With r2SCAN+rVV10, we obtain for the initially bare β-Si$_{3}$N$_{4}$(10$\bar{1}$0) surface at an adsorbed H coverage of 13.6 nm⁻² (1.32 nm² supercell) (remark: a rebuilt layer, which a real surface needn't reach; from a provisional projection) a H-Si ICOHP (avg.), added H attached to 1 Si of -6.24 eV and a mean ICOBI per H–Si bond, added H with 1 Si neighbors of 0.84.